GaMnSn (space group #139) by r2SCAN => shear modulus G 38 GPa, Young's modulus E 95 GPa
CuHf$_{2}$KSe$_{5}$ (space group #63) by r2SCAN => shear modulus G 16.8 GPa, Young's modulus E 41.7 GPa
CsKTe$_{2}$ (space group #189) by r2SCAN+rVV10 => shear modulus G 4 GPa, Young's modulus E 12 GPa
LiRbSe (space group #129) by r2SCAN+rVV10 => shear modulus G 14 GPa, Young's modulus E 36 GPa
CrHfSi (space group #62), spin-paired calculation by r2SCAN => shear modulus G 109 GPa, Young's modulus E 273 GPa
Ga$_{4}$Pd$_{6}$Sr (space group #187) by r2SCAN+rVV10 => shear modulus G 49 GPa, Young's modulus E 131 GPa
CoGa$_{4}$Sc (space group #63) by r2SCAN => shear modulus G 47 GPa, Young's modulus E 124 GPa
Ag$_{8}$Cu$_{8}$Ge$_{7}$Hg$_{8}$MoS$_{32}$ (space group #82) by r2SCAN => shear modulus G 21 GPa, Young's modulus E 57 GPa
As$_{4}$CdGa$_{2}$Sn (space group #121) by r2SCAN+rVV10 => shear modulus G 34 GPa, Young's modulus E 87 GPa
Zr2Te (space group P63/mmc) by r2SCAN => shear modulus G 55 GPa, Young's modulus E 138 GPa
GeRbSe$_{4}$Sm (space group #19) by r2SCAN+rVV10 => shear modulus G 11 GPa, Young's modulus E 30 GPa
B$_{2}$MnO$_{4}$ (space group #60) by r2SCAN+U => shear modulus G 31 GPa, Young's modulus E 83 GPa